CdAl4SbAs3Se in Pm by DFT (r2SCAN) → absorption edge at α = 10 μm⁻¹ 2.860 eV, 589 nm reflectivity 29.01 %, refractive index n (λ = 589 nm) 3.333, extinction coefficient κ (λ = 589 nm) 0.066, refractive index n (λ = 193 nm) 1.445, extinction coefficient κ (λ = 193 nm) 2.481
LiAg₃Cl₄ in I-42m, #121 by rSCAN → absorption edge at α = 10 μm⁻¹ 4.861 eV, 589 nm reflectivity 9.676 %, refractive index n (λ = 589 nm) 1.903, extinction coefficient κ (λ = 589 nm) 0.001, refractive index n (λ = 193 nm) 2.209, extinction coefficient κ (λ = 193 nm) 0.352
SrCaGe4O10 in P1 by GW (G₀W₀@r²SCAN) → absorption edge at α = 10 μm⁻¹ 6.072 eV, 589 nm reflectivity 8.949 %, refractive index n (λ = 589 nm) 1.854, extinction coefficient κ (λ = 589 nm) 0.000, refractive index n (λ = 193 nm) 2.181, extinction coefficient κ (λ = 193 nm) 0.203
Cd₂Hg₄S₃Se₃ in Cm, #8 by DFT (r2SCAN) → absorption edge at α = 10 μm⁻¹ 1.857 eV, 589 nm reflectivity 27.17 %, refractive index n (λ = 589 nm) 2.993, extinction coefficient κ (λ = 589 nm) 0.703, refractive index n (λ = 193 nm) 1.745, extinction coefficient κ (λ = 193 nm) 1.357
BaO₂ in Pnma, #62 by DFT (r2SCAN) → absorption edge at α = 10 μm⁻¹ 4.369 eV, 589 nm reflectivity 8.407 %, refractive index n (λ = 589 nm) 1.817, extinction coefficient κ (λ = 589 nm) 0.000, refractive index n (λ = 193 nm) 2.104, extinction coefficient κ (λ = 193 nm) 0.166; vs observed: BaO2 (I4/mmm): refractive index 1.85 (at 589 nm, greatest principal value)
CsKOs₂F₁₂ in R-3m, #166 by DFT (PBEsol) → absorption edge at α = 10 μm⁻¹ 4.378 eV, 589 nm reflectivity 6.156 %, refractive index n (λ = 589 nm) 1.660, extinction coefficient κ (λ = 589 nm) 0.000, extinction coefficient κ (λ = 193 nm) 0.005
Ca₄GeTe₃S₂ in P1, #1 by r²SCANh → absorption edge at α = 10 μm⁻¹ 3.328 eV, 589 nm reflectivity 22.07 %, refractive index n (λ = 589 nm) 2.772, extinction coefficient κ (λ = 589 nm) 0.000, refractive index n (λ = 193 nm) 1.907, extinction coefficient κ (λ = 193 nm) 1.862
La₃AgO₆ in P2/m, #10 by HSE12 → absorption edge at α = 10 μm⁻¹ 3.530 eV, 589 nm reflectivity 14.99 %, refractive index n (λ = 589 nm) 2.263, extinction coefficient κ (λ = 589 nm) 0.000, refractive index n (λ = 193 nm) 1.928, extinction coefficient κ (λ = 193 nm) 0.262
PdPtSi₂S₆ in Cm, #8 by r²SCAN+rVV10 → absorption edge at α = 10 μm⁻¹ 2.425 eV, 589 nm reflectivity 28.35 %, refractive index n (λ = 589 nm) 3.257, extinction coefficient κ (λ = 589 nm) 0.248, refractive index n (λ = 193 nm) 2.533, extinction coefficient κ (λ = 193 nm) 1.720
CsRb3RhO4 in Cm by hybrid DFT (HSE06) → absorption edge at α = 10 μm⁻¹ 2.745 eV, 589 nm reflectivity 12.47 %, refractive index n (λ = 589 nm) 2.092, extinction coefficient κ (λ = 589 nm) 0.000, refractive index n (λ = 193 nm) 2.133, extinction coefficient κ (λ = 193 nm) 0.442
CaSnGeP₂ in R3m, #160 by r²SCAN+rVV10 → absorption edge at α = 10 μm⁻¹ 0.931 eV, 589 nm reflectivity 43.37 %, extinction coefficient κ (λ = 589 nm) 1.616, refractive index n (λ = 193 nm) 0.638, extinction coefficient κ (λ = 193 nm) 2.235
GaAl₄As₂Sb₃ in Cm, #8 by DFT (PBEsol) → absorption edge at α = 10 μm⁻¹ 1.937 eV, 589 nm reflectivity 39.91 %, refractive index n (λ = 589 nm) 4.331, extinction coefficient κ (λ = 589 nm) 0.640, refractive index n (λ = 193 nm) 0.875, extinction coefficient κ (λ = 193 nm) 2.300
Cu₂CdGeSe₂S₂ in Fmm2, #42 by DFT (PBEsol) → absorption edge at α = 10 μm⁻¹ 1.258 eV, 589 nm reflectivity 26.15 %, refractive index n (λ = 589 nm) 2.815, extinction coefficient κ (λ = 589 nm) 0.833, refractive index n (λ = 193 nm) 2.028, extinction coefficient κ (λ = 193 nm) 1.905
β-RuP4 in P-1 by DFT (r2SCAN) → absorption edge at α = 10 μm⁻¹ 1.971 eV, 589 nm reflectivity 43.77 %, refractive index n (λ = 589 nm) 4.805, extinction coefficient κ (λ = 589 nm) 0.696, refractive index n (λ = 193 nm) 2.094, extinction coefficient κ (λ = 193 nm) 2.957
RbCsAu₄P₂ in F222, #22 by rMGGAC → absorption edge at α = 10 μm⁻¹ 1.805 eV, 589 nm reflectivity 33.04 %, refractive index n (λ = 589 nm) 3.559, extinction coefficient κ (λ = 589 nm) 0.688, refractive index n (λ = 193 nm) 1.411, extinction coefficient κ (λ = 193 nm) 0.998
Cs3KH4S2Se2 in P1 by DFT (r2SCAN) → absorption edge at α = 10 μm⁻¹ 4.231 eV, 589 nm reflectivity 8.148 %, refractive index n (λ = 589 nm) 1.799, extinction coefficient κ (λ = 589 nm) 0.000, refractive index n (λ = 193 nm) 1.880, extinction coefficient κ (λ = 193 nm) 0.530
CdHg₃O₄ in Pm, #6 by HSE06+D3(BJ) → absorption edge at α = 10 μm⁻¹ 2.383 eV, 589 nm reflectivity 22.81 %, refractive index n (λ = 589 nm) 2.797, extinction coefficient κ (λ = 589 nm) 0.280, refractive index n (λ = 193 nm) 1.929, extinction coefficient κ (λ = 193 nm) 1.183
BaAlSiH in P3m1, #156 by SCAN0 → absorption edge at α = 10 μm⁻¹ 2.495 eV, 589 nm reflectivity 32.63 %, refractive index n (λ = 589 nm) 3.665, extinction coefficient κ (λ = 589 nm) 0.000, refractive index n (λ = 193 nm) 1.305, extinction coefficient κ (λ = 193 nm) 2.123
CuAlBr₄ in C2, #5 by DFT (r2SCAN) → absorption edge at α = 10 μm⁻¹ 4.398 eV, 589 nm reflectivity 10.41 %, refractive index n (λ = 589 nm) 1.953, extinction coefficient κ (λ = 589 nm) 0.000, refractive index n (λ = 193 nm) 2.339, extinction coefficient κ (λ = 193 nm) 0.490
VSe₂H in R3m, #160 by vdW-DF2 → absorption edge at α = 10 μm⁻¹ 1.548 eV, 589 nm reflectivity 50.86 %, refractive index n (λ = 589 nm) 4.920, extinction coefficient κ (λ = 589 nm) 2.236, refractive index n (λ = 193 nm) 1.066, extinction coefficient κ (λ = 193 nm) 1.050
LiAlSnSe4 in Imma by DFT (r2SCAN) → absorption edge at α = 10 μm⁻¹ 2.785 eV, 589 nm reflectivity 24.47 %, refractive index n (λ = 589 nm) 2.933, extinction coefficient κ (λ = 589 nm) 0.253, refractive index n (λ = 193 nm) 1.987, extinction coefficient κ (λ = 193 nm) 2.425
InGaS₃ in Cc, #9 by HSE03 → absorption edge at α = 10 μm⁻¹ 3.720 eV, 589 nm reflectivity 18.36 %, refractive index n (λ = 589 nm) 2.499, extinction coefficient κ (λ = 589 nm) 0.001, refractive index n (λ = 193 nm) 2.520, extinction coefficient κ (λ = 193 nm) 1.453
Li₄CdN₂ in C2/m, #12 by DFT (r2SCAN) → absorption edge at α = 10 μm⁻¹ 2.247 eV, 589 nm reflectivity 28.46 %, refractive index n (λ = 589 nm) 3.268, extinction coefficient κ (λ = 589 nm) 0.239, refractive index n (λ = 193 nm) 1.401, extinction coefficient κ (λ = 193 nm) 1.114
RbTl2NbSe4 in I-42m by DFT (PBEsol) → absorption edge at α = 10 μm⁻¹ 2.263 eV, 589 nm reflectivity 33.84 %, refractive index n (λ = 589 nm) 3.771, extinction coefficient κ (λ = 589 nm) 0.193, refractive index n (λ = 193 nm) 1.087, extinction coefficient κ (λ = 193 nm) 1.712
NaAgF2 in P63/mmc, K substituting for Na, 1 in 8 by DFT (r2SCAN) → absorption edge at α = 10 μm⁻¹ 4.703 eV, 589 nm reflectivity 6.130 %, refractive index n (λ = 589 nm) 1.658, extinction coefficient κ (λ = 589 nm) 0.003, refractive index n (λ = 193 nm) 1.677, extinction coefficient κ (λ = 193 nm) 0.528
La₂Cu₂SO₃ in R-3m, #166 by hybrid DFT (HSE06) → absorption edge at α = 10 μm⁻¹ 3.918 eV, 589 nm reflectivity 14.96 %, refractive index n (λ = 589 nm) 2.262, extinction coefficient κ (λ = 589 nm) 0.000, refractive index n (λ = 193 nm) 2.265, extinction coefficient κ (λ = 193 nm) 0.985
AlGa7C6 in Pm by DFT (PBEsol) (remark: doubtful: it relaxed to a cell whose proportions differ from the given one's by over 8%) → absorption edge at α = 10 μm⁻¹ 2.439 eV, 589 nm reflectivity 34.84 %, refractive index n (λ = 589 nm) 3.867, extinction coefficient κ (λ = 589 nm) 0.221, refractive index n (λ = 193 nm) 2.340, extinction coefficient κ (λ = 193 nm) 2.649
M'-YTaO₄ by DFT (r2SCAN) → absorption edge at α = 10 μm⁻¹ 5.176 eV, 589 nm reflectivity 13.59 %, refractive index n (λ = 589 nm) 2.168, extinction coefficient κ (λ = 589 nm) 0.000, refractive index n (λ = 193 nm) 2.494, extinction coefficient κ (λ = 193 nm) 0.951
Sn₃SiS₄Te₄ in P1, #1 by r²SCAN+D3(BJ) → absorption edge at α = 10 μm⁻¹ 2.010 eV, 589 nm reflectivity 29.23 %, refractive index n (λ = 589 nm) 3.254, extinction coefficient κ (λ = 589 nm) 0.542, refractive index n (λ = 193 nm) 1.771, extinction coefficient κ (λ = 193 nm) 1.905
Ca₄SbTe₂Br in Cccm, #66 by DFT (PBEsol) → absorption edge at α = 10 μm⁻¹ 1.971 eV, 589 nm reflectivity 31.61 %, refractive index n (λ = 589 nm) 3.439, extinction coefficient κ (λ = 589 nm) 0.640, refractive index n (λ = 193 nm) 1.438, extinction coefficient κ (λ = 193 nm) 1.897
MgAs₂P₂ in P2₁/c, #14 by hybrid DFT (HSE06) → absorption edge at α = 10 μm⁻¹ 2.558 eV, 589 nm reflectivity 30.86 %, refractive index n (λ = 589 nm) 3.489, extinction coefficient κ (λ = 589 nm) 0.185, refractive index n (λ = 193 nm) 2.280, extinction coefficient κ (λ = 193 nm) 2.557
HfTiZr₂S₈ in C2, #5 by rev-vdW-DF2 → absorption edge at α = 10 μm⁻¹ 1.342 eV, 589 nm reflectivity 45.63 %, refractive index n (λ = 589 nm) 3.512, extinction coefficient κ (λ = 589 nm) 2.341, refractive index n (λ = 193 nm) 1.791, extinction coefficient κ (λ = 193 nm) 2.026